DFT results

DFT (r2SCAN) run on KBa [R-3m] finished: magnetic moment = 0.00 μB/atom
hybrid DFT (HSE06) run on AgMg2GaS4 [I-42m] finished: magnetic moment = 0.00 μB/atom
r2SCAN+rVV10 run on Rb2Ag2SnSe4 [C222] finished: cell volume per atom = 30.3 Å³/atom
DFT (r2SCAN) run on BaPdTeO6 [P312] finished: cell volume per atom = 15.3 Å³/atom
DFT (r2SCAN) run on V2AuC [P63/mmc] finished: shear modulus μ = 96 GPa, modulus of elasticity in tension = 249 GPa
hybrid DFT (HSE06) run on rhombohedral SnTe finished: calculated bandgap energy = 0.49 eV; vs observed: SnTe (rock-salt, Fm-3m): band gap 0.3 eV (0 K, direct)
r2SCAN+rVV10 run on wurtzite MgTe [P63mc] finished: shear modulus μ = 13 GPa, modulus of elasticity in tension = 34 GPa
r2SCAN+rVV10 run on Sr4Zr4O11 [Pm], neutral O vacancy finished: change in total cell magnetization due to one vacancy = 0.00 μB